DFT results

I8 In3 Na1 (C2/m); r2SCAN+rVV10; formation energy per atom: -0.7 eV/atom
ZrVAs (I4/mmm); r2SCAN; formation energy per atom: -1.0 eV/atom
C6H20CuN10 (P-1); r2SCAN+rVV10; formation energy per atom: -0.1 eV/atom
Hf5VFe4 (P4/mmm); r2SCAN; formation energy per atom: -0.1 eV/atom
As6 Ca3 Hf2 Sc1 (C2/m); r2SCAN; formation energy per atom: -1.4 eV/atom
As1 Ni1 Sc2 (Amm2); r2SCAN; formation energy per atom: -1.0 eV/atom
Co1 Pt2 V1 (P4/mmm); r2SCAN; formation energy per atom: -0.4 eV/atom
CaPr2B10O19 (C2); r2SCAN; formation energy per atom: -2.9 eV/atom
Fe3 Hf4 Rh1 (Pmmm); r2SCAN; formation energy per atom: -0.3 eV/atom
Be1 Br10 Y6 (P-1); r2SCAN+rVV10; formation energy per atom: -1.7 eV/atom
K3AgCu2Br8 (P-3m1); r2SCAN+rVV10; formation energy per atom: -1.0 eV/atom
Ag1 Zn1 Zr1 (C2/m); r2SCAN; formation energy per atom: -0.2 eV/atom
Cl6 I1 Pa1 (P-1); r2SCAN+rVV10; formation energy per atom: -1.6 eV/atom
Mn1 S6 Sr5 (C2/m); r2SCAN+rVV10; formation energy per atom: -2.2 eV/atom
As2 B1 Cs1 K2 (C2/c); r2SCAN+rVV10; formation energy per atom: -0.5 eV/atom
Ba6 N1 P1 Sb2 (P21/c); r2SCAN+rVV10; formation energy per atom: -1.1 eV/atom
Fe2 V4 Zr3 (P-1); r2SCAN; formation energy per atom: -0.1 eV/atom
Fe1 Na2 S2 (Ibam); r2SCAN; formation energy per atom: -1.1 eV/atom
Ca1 Ga5 Ir2 (Immm); r2SCAN; formation energy per atom: -0.5 eV/atom
Cu1 Pd1 Sn2 (P21/m); r2SCAN; formation energy per atom: -0.2 eV/atom
Ca1 Ir2 O9 Sr3 (P21/c); r2SCAN; formation energy per atom: -2.2 eV/atom
Au1 K2 O6 Te1 (C2/m); r2SCAN; formation energy per atom: -1.0 eV/atom
Al1 Hf1 V1 (Cmcm); r2SCAN; formation energy per atom: -0.3 eV/atom
Al4 Ir5 Sc1 (P4/mmm); r2SCAN; formation energy per atom: -1.1 eV/atom